Simulation summary

* NbC in P63/mmc, neutral C vacancy (site 1 of 2), 48-atom cell: r2SCAN mean radial displacement of the defect's first coordination shell (positive outward) 0.044 angstrom, maximum host-atom displacement Δr_max 0.051 angstrom
* Nb5Se2 in I4/mmm: MVS DOS within ~0.4 eV of EF 0.616 states/eV per atom
* IrCoPt in I4mm, substitutional manganese on the iridium site (MnIr), 1 in 18: SOGGA DOS within ~0.4 eV of EF 1.271 states/eV per atom, spin polarization around the Fermi energy -0.13 %, largest local magnetic moment (spin contribution) 3.268 Bohr magnetons
* (110)-oriented LaNi3Zn2 surface in Cmcm, 18.4 Å film: vdW-DF3-opt2 electron work function 3.73 eV
* Ga2AlNP2 in P3m1, substitutional silicon on the aluminum site (SiAl) (next to 4 P), 1 in 6: r2SCAN a-axis length 3.645 angstrom, cell parameter along the c axis 17.95 angstrom, average of the 4 shortest interatomic distances from the doping site 2.233 angstrom, relative variation of the volume per atom 0.070 %
* HfCoSi in Pnma: BEEF-vdW DOS within ~0.4 eV of EF 0.715 states/eV per atom
* Mn2FeCo in Pmm2, substitutional aluminum on the iron site (AlFe), 1 in 8: HSE06 DOS within ~0.4 eV of EF 0.652 states/eV per atom
* Ta2VO6 in C2/m: r2SCAN+rVV10 largest local magnetic moment (spin contribution) 2.351 Bohr magnetons
* LuPdPb in P-62m: r2SCAN DOS within ~0.4 eV of EF 0.361 states/eV per atom
* Sr6SSe3Te2 in C2/m: HSE06 calculated Eg 2.67 eV
* (110)-oriented CuGaGe surface in F-43m, 8.2 Å film: r2SCAN+SOC DOS within ~0.2 eV of EF 0.267 states/eV per atom
* Fe5CoNi4 in P4/m: HISS calculated Eg 0.00 eV
* B20 NiSi, substitutional vanadium on the silicon site, 1 in 16: r2SCAN DOS within ~0.4 eV of EF 0.427 states/eV per atom
* Cd2HgZnTe4 in P-42m, substitutional manganese on the zinc site (MnZn), 1 in 4: HSE06 (remark: doubtful: it includes the strain energy of another functional's geometry) substitution energy E_sub -0.25 eV
* (110)-oriented Ca2Au3Al4Si2 surface in Cmmm, 4.1 Å film: r2SCAN surface formation energy 1.13 J/m²
* (110)-oriented CrTi2Te4 surface in C2/m, 7.2 Å film: TASK DOS within ~0.2 eV of EF 0.410 states/eV per atom, spin polarization around the Fermi energy 100 %, largest local magnetic moment (spin contribution) 3.962 Bohr magnetons
* CaNi4Ge6 in I-42m, (001) surface, 4.4 Å film: MVS electron work function 4.65 eV
* LaNi2In in R-3m: SevenNet-0 (machine-learned potential) bulk modulus K 69 GPa
* PbGeSi7C in Pm: r2SCAN avg. distance from Ge to its 4 NNs 2.304 angstrom, avg. distance from Pb to its 4 NNs 2.534 angstrom
* Ta2Au in Fmmm: HSE06 DOS within ~0.4 eV of EF 0.519 states/eV per atom
* (11-20)-oriented Y2SiSe surface in R-3m, 12.1 Å film: r2SCAN mean NN distance 2.823 angstrom, vertical distance between the film's topmost and bottommost nuclei 10.50 angstrom, closest atom–atom distance 2.727 angstrom
* (010)-oriented Hf2TiC2 surface in C2/m, 9.2 Å film: vdW-DF3-opt1 electron work function 3.97 eV
* TaPd2 in Immm, substitutional bismuth on the tantalum site (BiTa), 1 in 9: r2SCAN a-axis length 2.965 angstrom, b lattice parameter 3.781 angstrom, cell parameter along the c axis 8.485 angstrom, average of the 12 shortest interatomic distances from the doping site 2.875 angstrom, relative variation of the volume per atom 2.039 %
* (101)-oriented EuOBr surface in P4/nmm, 10.6 Å film: PBEsol electron work function 4.31 eV
* InGa3Te2Se2 in R3m, substitutional cadmium on the gallium site (CdGa) (next to 1 Ga and 3 Se), 1 in 12: r2SCAN+rVV10 calculated E_gap (HOMO-LUMO) 0.000 eV
* (100)-oriented α-Mg2C3 surface, 10.5 Å film: LDA electron affinity χ 3.45 eV
* (100)-oriented Co2NiAl5 surface in I4mm, 9.9 Å film: HSE12 (remark: doubtful: it includes the strain energy of another functional's geometry) surface formation energy 1.49 J/m²
* FeF3 in I4_1/amd, substitutional lead on the iron site (PbFe), 1 in 8: WC (remark: doubtful: the moment doesn't fit the electron count, so bands are partly filled on this k-mesh) total spin magnetic moment of the cell 4.202 Bohr magnetons, largest local magnetic moment (spin contribution) 3.993 Bohr magnetons
* Ta3CrAl2C2 in P3m1, neutral tantalum on the chromium site (TaCr), 32-atom cell: HSE06 DOS within ~0.4 eV of EF 0.294 states/eV per atom
* (010)-oriented TiNb2Mo3 surface in Cmm2, 9.0 Å film: r2SCAN+D3(BJ)-ATM surface formation energy 2.82 J/m²
* PbFAt, substitutional antimony on the lead site (SbPb) in a sheet, 1 in 8: r2SCAN (remark: doubtful) valence band maximum below the vacuum level 5.14 eV
* (010)-oriented ScGaN2 surface in C2/m, 6.2 Å film: r2SCAN+rVV10 (remark: doubtful: the cells may differ in a second way, such as a distortion that only some of them made, so their differences needn't come from the stated change) valence band maximum below the vacuum level 4.25 eV